compound, space group, case, method, remark, result
CrMo3O12, Pm, -, rVV10, -, longest distance from O to its first shell of neighbours 1.946 Å
tin(II) oxide, Cmc21, at 6 GPa, rev-vdW-DF2, -, longest distance from O to its first shell of neighbours 2.406 Å; change in volume -13.87 %
triclinic CaGe2O5, -, -, GGA-PBE, -, longest distance from O to its first shell of neighbours 1.987 Å
zirconium(IV) oxide, Pca21, ε_biax = +1% in the (001) plane, GGA-PBEsol, -, longest distance from O to its first shell of neighbours 2.271 Å; strain normal to the (001) plane -0.627 %
Sn2GeSiO8, Cmmm, -1.5% biaxial strain in the (010) plane, GGA-PBEsol, -, longest distance from O to its first shell of neighbours 2.084 Å; strain normal to the (010) plane 0.383 %
LiCdPO4, Pnma, -, GGA-PBEsol, -, longest distance from O to its first shell of neighbours 1.570 Å
Hf2ZrSiO8, I-4m2, ε_biax = +1.5% in the (001) plane, GGA-PBEsol, doubtful, longest distance from O to its first shell of neighbours 2.082 Å
Na3FeO4, Pmn21, +1.6% biaxial strain in the (001) plane, LDA, -, longest distance from O to its first shell of neighbours 1.736 Å; strain normal to the (001) plane -1.275 %
W3MoO12, Amm2, -3% uniaxial strain parallel to [100], GGA-PBEsol, -, longest distance from O to its first shell of neighbours 1.892 Å; mean transverse strain 1.122 %
zabuyelite (Li2CO3), C2/c, +1.6% biaxial strain in the (001) plane, GGA-PBEsol, -, longest distance from O to its first shell of neighbours 1.303 Å; strain normal to the (001) plane -2.716 %
Li4NbCu3O8, C2/m, ε_biax = +4.5% in the (001) plane, GGA-PBEsol, -, longest distance from O to its first shell of neighbours 2.238 Å; strain normal to the (001) plane -2.534 %
Ti3VO8, Immm, -0.5% uniaxial strain parallel to [010], GGA-PBE, -, longest distance from O to its first shell of neighbours 2.004 Å; mean transverse strain 0.068 %
YScO3, Pnma, +4.5% biaxial strain in the (001) plane, GGA-PBE, -, longest distance from O to its first shell of neighbours 2.502 Å; strain normal to the (001) plane -3.520 %
Bi2TiAlO6, Amm2, +1% uniaxial strain parallel to [010], GGA-PBEsol, -, longest distance from O to its first shell of neighbours 2.259 Å; mean transverse strain -0.263 %
Ba3HfTi2O9, Pmm2, -, r²SCAN, -, longest distance from O to its first shell of neighbours 2.108 Å
Mo2O3S3, C2/m, at 7.5 GPa, GGA-PBEsol, -, longest distance from O to its first shell of neighbours 1.861 Å; change in volume -4.751 %
bismuth orthotantalate, Cmc21, +0.75% uniaxial strain parallel to [100], GGA-PBE, -, longest distance from O to its first shell of neighbours 2.409 Å; mean transverse strain -0.310 %
titanium orthosilicate, Cmmm, ε_biax = +1.5% in the (001) plane, GGA-PBEsol, -, longest distance from O to its first shell of neighbours 2.032 Å; strain normal to the (001) plane -0.807 %
BaLaGaO4, I4mm, -1.5% uniaxial strain parallel to [001], GGA-PBE, doubtful, longest distance from O to its first shell of neighbours 2.421 Å
barium dioxide, Pnma, -, r²SCAN, -, longest distance from O to its first shell of neighbours 1.468 Å
LaAs3O8, Cm, at 3 GPa, GGA-PBEsol, -, longest distance from O to its first shell of neighbours 2.159 Å; change in volume -10.96 %
Ti2NbVO8, Cmm2, +3.6% uniaxial strain parallel to [010], GGA-PBE, -, longest distance from O to its first shell of neighbours 2.157 Å; mean transverse strain -0.332 %
diopside (CaMgSi2O6), C2/c, +2% biaxial strain in the (001) plane, r²SCAN, -, longest distance from O to its first shell of neighbours 1.686 Å; strain normal to the (001) plane -0.748 %
YLuTa2O8, P2, ε_biax = +1% in the (001) plane, GGA-PBEsol, -, longest distance from O to its first shell of neighbours 1.994 Å; strain normal to the (001) plane -0.639 %
ditantalum pentoxide, Pmm2, -1.6% uniaxial strain parallel to [010], GGA-PBE, -, longest distance from O to its first shell of neighbours 2.156 Å; mean transverse strain 0.318 %
GeSi2O6, C222, ε_biax = +0.5% in the (001) plane, LDA, -, longest distance from O to its first shell of neighbours 1.721 Å; strain normal to the (001) plane -0.630 %
IrWO5, Amm2, -2% uniaxial strain parallel to [010], r²SCAN, -, longest distance from O to its first shell of neighbours 2.071 Å; mean transverse strain 0.372 %
Si2COS, Cc, -0.8% uniaxial strain parallel to [010], GGA-PBEsol, -, longest distance from O to its first shell of neighbours 1.663 Å; mean transverse strain 0.085 %
WMoO6, P21/m, -3% uniaxial strain along [001], GGA-PBE, -, longest distance from O to its first shell of neighbours 1.911 Å; mean transverse strain 0.852 %
orthorhombic perovskite barium lead oxide, -, ε_biax = +2.4% in the (001) plane, GGA-PBE, -, longest distance from O to its first shell of neighbours 2.259 Å; strain normal to the (001) plane -1.665 %
TiO2-II, Pbcn, -1% biaxial strain in the (100) plane, LDA, -, longest distance from O to its first shell of neighbours 2.052 Å; strain normal to the (100) plane 1.145 %
GeSiN2O, P21, ε_biax = -2% in the (100) plane, GGA-PBE, doubtful, longest distance from O to its first shell of neighbours 1.774 Å